Relaxed structures from a DFT study of interstitial Ni at the Ga core of the 90° Shockley partial in GaAs (F-43m)

They can include metastable forms and reference structures, such as a clean host or a free molecule. Learned potentials proposed many of the starting structures, and made any amorphous part.

The defect in the dipole's cell (As288Ga288Ni, charge +1, net moment 1 μB), relaxed in r2SCAN:
577
Lattice="19.6274 -19.6999 0.0151 21.968 19.6999 -0.0305 0 0 16.0337" pbc="T T T"
As 15.679 -13.532 0.009
As 22.619 -13.538 0.006
Ga 18 -12.709 0.01
As 10.981 -10.255 0.018
As 17.968 -10.249 0.008
As 24.876 -10.235 0.003
Ga 20.287 -9.433 0.007
As 20.323 -6.975 0.009
As 27.2 -6.991 0.006
Ga 22.64 -6.152 0.007
Ga 29.503 -6.202 0.023
Ga 8.591 -6.13 0.009
Ga 15.702 -6.141 0.003
As 15.827 -3.683 0.001
As 22.764 -3.692 0.005
As 29.561 -3.745 0.015
Ga 3.798 -2.874 0.001
Ga 18.191 -2.869 0.006
Ga 25.083 -2.862 -0.002
As 3.421 -0.424 0.041
As 18.538 -0.425 0.005
Ga 1.085 0.415 0.002
Ga 7.888 0.384 0.016
As 35.445 2.825 0.002
As 21.144 2.871 0.002
As 14.359 3.005 0
Ga 23.475 3.708 -0.002
Ga 37.755 3.711 -0.015
Ga 16.65 3.753 0.008
As 30.602 6.103 0.03
As 16.71 6.185 0.012
As 23.583 6.162 0
Ga 19.006 6.99 0.003
Ga 25.913 6.974 0.003
Ga 32.939 6.956 -0.003
As 12.131 9.404 -0.005
As 19.021 9.436 0.006
As 25.946 9.434 -0.002
Ga 14.427 10.202 0.031
Ga 21.319 10.262 -0.005
Ga 28.271 10.254 0.007
As 21.276 12.716 -0.01
As 28.242 12.718 -0.012
Ga 16.686 13.461 -0.008
Ga 23.578 13.538 -0.016
Ga 18.847 16.797 -0.022
Ga 30.588 3.618 0.085
As 14.402 12.64 0.072
Ga 31.872 -3.017 0.217
Ga 13.922 0.626 0.278
As 32.43 -0.628 0.724
Ga 11.645 0.574 1.23
As 34.723 -0.618 1.74
Ga 12.175 -6.057 1.944
As 12.228 -3.568 1.86
Ga 24.33 0.427 1.936
As 10.967 2.995 1.892
As 16.981 -16.817 2.008
Ga 19.284 -15.984 2.011
As 19.168 -13.532 2.01
As 26.04 -13.506 1.99
Ga 14.471 -12.746 2.014
Ga 21.473 -12.713 2.008
As 14.466 -10.263 2.008
As 21.438 -10.259 2.008
As 28.305 -10.263 1.996
Ga 30.613 -9.509 2.007
Ga 9.816 -9.398 2.026
Ga 16.801 -9.434 2.015
Ga 23.739 -9.432 2.01
As 30.604 -7.083 2.012
As 16.84 -6.965 2.02
As 23.768 -6.981 2.009
As 9.827 -6.906 2.008
Ga 19.177 -6.153 2.015
Ga 26.072 -6.174 2.006
As 5.009 -3.684 2.015
As 19.307 -3.692 2.02
As 26.166 -3.718 2.002
Ga 35.104 -3.037 2.008
Ga 21.644 -2.858 2.006
Ga 28.47 -2.933 2.016
Ga 7.325 -2.819 2.032
Ga 14.678 -2.816 1.987
As 28.791 -0.476 1.951
As 21.974 -0.41 1.989
Ga 4.596 0.421 2.024
Ga 17.513 0.415 2.036
Ga 39.27 0.43 1.967
As 4.232 2.872 1.992
As 17.72 2.871 2.013
As 24.639 2.873 1.991
Ga 34.155 3.573 2.007
Ga 20.026 3.701 2.01
Ga 27.011 3.669 1.999
Ga 6.485 3.757 1.954
Ga 13.253 3.817 1.999
As 27.089 6.138 2.001
As 34.101 6.073 1.993
As 13.266 6.235 2.012
As 20.129 6.155 2.008
Ga 29.436 6.941 2.04
Ga 8.698 7.006 1.953
Ga 15.576 6.984 2.018
Ga 22.438 6.986 2.005
As 15.579 9.418 2.031
As 22.47 9.443 2.002
As 29.462 9.428 2.012
Ga 17.87 10.239 2.011
Ga 24.784 10.266 2
As 17.83 12.686 2.009
As 24.754 12.725 1.992
Ga 20.115 13.522 1.996
Ga 27.071 13.556 1.994
As 20.002 15.975 1.982
Ga 22.281 16.815 1.976
As 21.958 19.272 1.977
Ga 32.889 -6.304 2.118
As 6.964 -0.371 2.125
As 15.219 -0.401 2.067
As 31.709 2.771 2.138
As 32.853 -3.873 2.241
Ga 31.035 0.396 2.454
Ni 10.195 1.221 3.242
As 11.8 -0.433 3.658
Ga 11.131 -2.816 3.928
As 38.074 -0.43 3.91
Ga 27.647 0.405 3.905
Ga 35.691 0.415 3.877
As 20.439 -16.824 4.013
Ga 22.728 -15.991 4.014
As 15.676 -13.543 4.013
As 22.616 -13.542 4.013
Ga 17.998 -12.718 4.013
Ga 24.904 -12.718 4.009
As 10.981 -10.265 4.024
As 17.971 -10.259 4.013
As 24.864 -10.274 4.011
Ga 27.158 -9.478 4.003
Ga 13.304 -9.393 4.004
Ga 20.289 -9.44 4.013
As 20.327 -6.983 4.013
As 27.157 -7.045 4.01
As 13.323 -6.903 3.982
Ga 29.466 -6.335 4.016
Ga 22.64 -6.154 4.011
Ga 15.68 -6.114 4.022
Ga 8.665 -6.03 4.019
As 29.459 -3.92 4.004
As 36.236 -3.769 4.032
As 22.76 -3.698 4.007
As 15.78 -3.645 4.032
As 8.667 -3.52 4.013
Ga 3.783 -2.88 4.01
Ga 25.075 -2.875 4.002
Ga 18.165 -2.85 4.021
As 3.445 -0.424 4.002
As 25.348 -0.423 3.977
Ga 1.125 0.422 3.989
Ga 20.878 0.422 4.027
As 28.15 2.828 4.026
As 14.296 2.886 3.993
As 21.158 2.873 4.009
As 35.415 2.857 3.994
As 7.566 2.999 3.99
Ga 16.601 3.694 4.015
Ga 23.49 3.704 4
Ga 37.753 3.699 3.975
Ga 9.847 3.83 3.985
As 16.685 6.145 4.02
As 23.596 6.164 4.003
As 9.843 6.253 3.964
Ga 32.94 6.941 4.007
Ga 12.14 7.023 4.015
Ga 18.987 6.965 4.011
Ga 25.927 6.985 4.003
As 12.129 9.447 4.017
As 19.012 9.416 4.011
As 25.967 9.454 4
Ga 14.44 10.196 4.044
Ga 21.31 10.251 4.006
Ga 28.298 10.292 4.008
As 21.271 12.706 4
As 28.298 12.776 3.994
Ga 16.688 13.481 4.021
Ga 23.572 13.531 3.994
As 23.455 15.985 3.982
Ga 18.85 16.818 3.978
As 18.527 -0.406 4.081
Ga 14.097 0.428 4.053
Ga 8.074 0.583 4.141
Ga 30.57 3.61 4.133
As 30.596 6.096 4.072
As 14.422 12.624 4.082
Ga 31.668 -3.045 4.245
As 31.154 -0.641 4.772
Ga 10.496 0.626 5.521
As 28.851 -0.624 5.764
As 34.776 -0.481 5.925
Ga 39.248 0.421 5.923
As 16.959 -16.824 6.012
Ga 19.271 -15.995 6.015
As 19.159 -13.54 6.02
As 26.044 -13.496 6.027
Ga 14.508 -12.703 6.017
Ga 21.466 -12.721 6.02
As 21.43 -10.266 6.02
As 14.485 -10.236 6.005
As 28.307 -10.248 6.012
Ga 30.61 -9.48 6.038
Ga 9.816 -9.402 6.028
Ga 16.816 -9.425 6.015
Ga 23.73 -9.442 6.013
As 30.603 -7.052 6.044
As 16.854 -6.964 6.011
As 23.754 -6.993 6.017
As 9.825 -6.91 6.024
Ga 19.188 -6.153 6.016
Ga 26.058 -6.203 6.015
Ga 12.175 -6.072 6.009
As 26.126 -3.757 6.015
As 5.003 -3.694 6.008
As 19.318 -3.697 6.013
As 12.231 -3.582 6.003
Ga 28.425 -3.028 5.989
Ga 21.654 -2.864 6.013
Ga 35.078 -2.944 6.018
Ga 7.314 -2.822 6.005
As 6.84 -0.384 6.026
As 21.99 -0.417 6.022
Ga 4.524 0.424 6.008
Ga 24.308 0.438 6.001
As 4.236 2.88 6.005
As 17.703 2.866 6.024
As 24.622 2.883 6.012
As 10.964 2.993 5.98
Ga 20.022 3.691 6.011
Ga 26.978 3.698 6.004
Ga 34.235 3.69 6.037
Ga 6.492 3.768 6.032
Ga 13.264 3.754 6.011
As 20.126 6.149 6.014
As 13.267 6.19 6.007
As 27.078 6.158 6.015
As 34.155 6.152 6.01
Ga 8.703 7.019 5.984
Ga 15.568 6.973 6.028
Ga 22.438 6.978 6.007
Ga 29.421 6.969 6.049
As 15.579 9.41 6.045
As 22.471 9.437 6.008
As 29.456 9.446 6.021
Ga 17.874 10.226 6.016
Ga 24.786 10.258 6.004
As 17.841 12.67 6.012
As 24.754 12.719 5.996
Ga 20.118 13.531 6.002
Ga 27.07 13.547 5.994
As 20.006 15.988 5.987
Ga 22.288 16.826 5.985
As 21.975 19.285 5.955
Ga 32.899 -6.29 6.096
Ga 14.645 -2.785 6.056
Ga 17.335 0.421 6.078
As 32.866 -3.857 6.175
As 14.933 -0.333 6.205
As 31.908 2.823 6.152
Ga 32.55 0.442 6.46
As 10.175 -0.417 7.706
Ga 10.826 -2.822 7.914
As 25.507 -0.422 7.942
Ga 27.9 0.417 7.9
Ga 35.929 0.391 7.879
As 20.432 -16.825 8.019
Ga 22.72 -15.994 8.023
As 15.679 -13.531 8.025
As 22.622 -13.538 8.022
Ga 18 -12.709 8.026
Ga 24.901 -12.674 8.021
As 10.981 -10.255 8.036
As 17.969 -10.249 8.025
As 24.876 -10.232 8.02
Ga 13.315 -9.423 8.014
Ga 20.288 -9.433 8.024
Ga 27.178 -9.43 8.016
As 20.324 -6.974 8.026
As 27.199 -6.985 8.023
As 13.356 -6.95 7.992
Ga 22.641 -6.152 8.023
Ga 29.504 -6.2 8.041
Ga 8.594 -6.128 8.03
Ga 15.704 -6.142 8.018
As 36.228 -3.794 8.005
As 8.503 -3.668 8.027
As 15.831 -3.684 8.014
As 22.764 -3.692 8.022
As 29.561 -3.743 8.032
Ga 3.813 -2.864 8.024
Ga 18.193 -2.868 8.02
Ga 25.084 -2.863 8.014
As 18.538 -0.424 8.024
As 38.225 -0.437 7.959
Ga 1.127 0.418 8.013
Ga 20.859 0.424 8.005
As 35.445 2.826 8.018
As 7.633 2.903 8.008
As 21.146 2.872 8.02
As 28.186 2.856 7.985
As 14.375 3.006 8.034
Ga 23.476 3.709 8.014
Ga 37.756 3.711 8.001
Ga 9.872 3.811 7.994
Ga 16.657 3.758 8.031
As 30.602 6.103 8.047
As 9.839 6.234 7.986
As 16.717 6.191 8.032
As 23.584 6.163 8.017
Ga 12.142 6.994 8.011
Ga 19.011 6.996 8.021
Ga 25.913 6.976 8.02
Ga 32.939 6.956 8.015
As 12.135 9.42 8.014
As 19.027 9.441 8.023
As 25.947 9.437 8.015
Ga 21.324 10.267 8.013
Ga 28.272 10.257 8.025
As 21.283 12.722 8.007
As 28.245 12.723 8.008
Ga 16.689 13.466 8.01
Ga 23.586 13.546 8.002
As 23.476 16.002 7.989
Ga 18.849 16.799 7.994
As 3.485 -0.409 8.05
Ga 7.89 0.432 8.063
Ga 30.587 3.618 8.103
Ga 14.432 10.21 8.05
As 14.404 12.647 8.09
Ga 31.871 -3.016 8.234
Ga 13.896 0.626 8.292
As 32.429 -0.627 8.741
Ga 11.66 0.618 9.34
As 34.723 -0.617 9.756
As 12.247 -3.577 9.874
As 10.976 2.932 9.947
As 16.982 -16.816 10.023
Ga 19.285 -15.984 10.026
As 19.169 -13.532 10.026
As 26.041 -13.498 10.01
Ga 14.472 -12.746 10.031
Ga 21.473 -12.713 10.025
As 14.467 -10.264 10.026
As 21.438 -10.259 10.025
As 28.303 -10.246 10.018
Ga 30.614 -9.503 10.027
Ga 9.816 -9.394 10.044
Ga 16.801 -9.433 10.031
Ga 23.738 -9.431 10.028
As 30.605 -7.078 10.031
As 16.84 -6.964 10.037
As 23.768 -6.98 10.026
As 9.828 -6.902 10.03
Ga 19.177 -6.152 10.031
Ga 26.072 -6.172 10.025
Ga 12.179 -6.061 9.961
As 5.023 -3.672 10.036
As 19.306 -3.691 10.037
As 26.165 -3.716 10.02
Ga 35.105 -3.036 10.025
Ga 21.643 -2.857 10.022
Ga 28.469 -2.933 10.033
Ga 14.69 -2.809 9.999
As 28.791 -0.476 9.968
As 21.973 -0.409 10.006
Ga 24.329 0.427 9.953
Ga 39.279 0.432 9.975
As 4.232 2.873 10.012
As 17.725 2.87 10.033
As 24.638 2.873 10.008
Ga 34.155 3.573 10.024
Ga 20.027 3.701 10.028
Ga 27.011 3.67 10.016
Ga 6.48 3.764 9.985
Ga 13.218 3.828 10.006
As 27.089 6.139 10.018
As 34.101 6.073 10.01
As 13.274 6.244 10.031
As 20.132 6.155 10.025
Ga 8.695 7.027 9.983
Ga 15.579 6.989 10.036
Ga 22.439 6.989 10.023
As 15.583 9.423 10.048
As 22.473 9.446 10.019
As 29.462 9.43 10.029
Ga 17.873 10.243 10.028
Ga 24.787 10.271 10.018
As 17.833 12.689 10.025
As 24.76 12.732 10.01
Ga 20.117 13.525 10.012
Ga 27.078 13.566 10.015
As 20.006 15.978 9.997
Ga 22.285 16.818 9.991
As 21.971 19.275 9.979
Ga 32.89 -6.301 10.136
Ga 7.342 -2.797 10.072
As 15.215 -0.398 10.081
Ga 4.639 0.425 10.064
Ga 17.506 0.414 10.053
Ga 29.437 6.942 10.057
As 7.021 -0.341 10.193
As 31.709 2.771 10.155
As 32.853 -3.871 10.258
Ga 31.035 0.396 10.472
As 11.768 -0.373 11.648
Ga 11.186 -2.76 11.929
As 38.077 -0.43 11.918
Ga 27.647 0.405 11.922
Ga 35.693 0.415 11.891
As 20.433 -16.824 12.029
Ga 22.721 -15.992 12.032
As 15.676 -13.543 12.03
As 22.614 -13.542 12.03
Ga 17.998 -12.717 12.029
Ga 24.903 -12.717 12.028
As 10.982 -10.265 12.041
As 17.97 -10.258 12.03
As 24.862 -10.273 12.03
Ga 27.156 -9.474 12.026
Ga 13.305 -9.392 12.021
Ga 20.289 -9.44 12.029
As 20.326 -6.982 12.03
As 27.156 -7.042 12.03
As 13.325 -6.903 12
Ga 29.466 -6.334 12.035
Ga 22.639 -6.153 12.028
Ga 15.681 -6.111 12.039
Ga 8.671 -6.008 12.038
As 29.459 -3.92 12.022
As 36.236 -3.768 12.048
As 22.759 -3.698 12.024
As 8.697 -3.498 12.038
Ga 3.779 -2.88 12.027
Ga 25.074 -2.875 12.02
Ga 18.162 -2.849 12.039
As 3.436 -0.425 12.012
As 25.348 -0.422 11.994
Ga 1.12 0.421 11.999
Ga 20.875 0.422 12.044
As 28.15 2.828 12.043
As 14.29 2.87 11.989
As 21.158 2.872 12.028
As 35.416 2.857 12.01
As 7.569 3.002 12.005
Ga 16.586 3.687 12.028
Ga 23.49 3.704 12.017
Ga 37.754 3.699 11.991
Ga 9.851 3.81 11.96
As 16.684 6.14 12.036
As 9.845 6.238 11.971
As 23.597 6.165 12.02
Ga 32.941 6.942 12.023
Ga 12.135 7.022 12.029
Ga 18.984 6.963 12.028
Ga 25.927 6.987 12.02
As 12.128 9.447 12.034
As 19.011 9.414 12.027
As 25.969 9.456 12.017
Ga 21.309 10.25 12.023
Ga 28.3 10.297 12.025
As 21.27 12.705 12.016
As 28.305 12.782 12.012
Ga 16.688 13.481 12.037
Ga 23.571 13.53 12.01
As 23.452 15.984 11.998
Ga 18.85 16.818 11.993
As 15.778 -3.643 12.051
As 18.524 -0.406 12.098
Ga 14.061 0.398 12.069
Ga 30.571 3.61 12.15
As 30.597 6.096 12.089
Ga 14.439 10.196 12.06
As 14.422 12.623 12.099
Ga 31.668 -3.045 12.262
Ga 8.062 0.612 12.274
As 31.154 -0.641 12.789
Ga 10.299 0.594 13.309
As 28.851 -0.623 13.782
As 34.779 -0.482 13.94
Ga 39.242 0.419 13.936
As 10.941 2.909 13.927
As 16.956 -16.825 14.03
Ga 19.267 -15.995 14.032
As 19.158 -13.54 14.037
As 26.04 -13.503 14.044
Ga 14.508 -12.703 14.034
Ga 21.464 -12.721 14.036
As 21.429 -10.266 14.037
As 28.307 -10.261 14.029
As 14.484 -10.235 14.023
Ga 9.817 -9.399 14.043
Ga 16.815 -9.423 14.033
Ga 23.729 -9.442 14.031
As 16.853 -6.963 14.029
As 23.753 -6.993 14.035
As 9.827 -6.907 14.039
Ga 19.187 -6.152 14.033
Ga 26.058 -6.202 14.035
Ga 12.173 -6.06 14.023
As 26.126 -3.756 14.033
As 4.993 -3.705 14.022
As 19.315 -3.697 14.031
As 12.228 -3.572 14.021
Ga 28.425 -3.027 14.006
Ga 21.652 -2.864 14.031
Ga 35.078 -2.945 14.035
Ga 7.298 -2.818 14.014
As 21.989 -0.417 14.039
Ga 4.459 0.413 14.048
Ga 24.308 0.439 14.018
As 4.222 2.875 14.022
As 17.698 2.865 14.037
As 24.622 2.883 14.029
Ga 13.226 3.718 13.994
Ga 20.017 3.689 14.028
Ga 26.978 3.698 14.021
Ga 6.48 3.759 14.026
As 20.124 6.147 14.031
As 13.257 6.163 14.015
As 27.078 6.158 14.031
As 34.155 6.152 14.026
Ga 8.704 7.002 13.99
Ga 15.557 6.959 14.04
Ga 22.436 6.975 14.024
As 22.468 9.433 14.025
As 29.456 9.447 14.037
Ga 17.868 10.219 14.031
Ga 24.783 10.254 14.021
As 17.837 12.665 14.028
As 24.748 12.713 14.013
Ga 20.114 13.526 14.018
Ga 27.063 13.54 14.008
As 20.001 15.984 14.003
Ga 22.282 16.823 14
As 21.963 19.282 13.964
Ga 30.608 -9.485 14.055
As 30.602 -7.056 14.061
Ga 32.898 -6.292 14.113
Ga 14.639 -2.787 14.077
As 6.739 -0.407 14.068
Ga 17.33 0.42 14.095
Ga 34.235 3.689 14.053
Ga 29.421 6.97 14.065
As 15.573 9.4 14.06
As 32.866 -3.859 14.192
As 14.933 -0.336 14.219
As 31.909 2.823 14.168
Ga 32.552 0.442 14.476
As 10.174 -0.409 15.608
Ga 10.808 -2.793 15.923
Ga 27.9 0.418 15.917
Ga 35.93 0.39 15.897
Ga 9.823 3.761 15.909
As 20.426 -16.825 16.038
Ga 22.715 -15.993 16.037
Ga 24.899 -12.678 16.034
Ga 13.313 -9.418 16.031
Ga 27.18 -9.438 16.031
As 13.353 -6.944 16.008
As 36.226 -3.797 16.022
As 8.497 -3.673 16.033
As 25.507 -0.421 15.959
As 38.225 -0.438 15.977
Ga 20.859 0.423 16.022
As 7.599 2.862 16.008
As 28.187 2.856 16.002
As 9.839 6.194 15.989
Ga 12.137 6.974 16.015
As 23.464 15.993 16.005
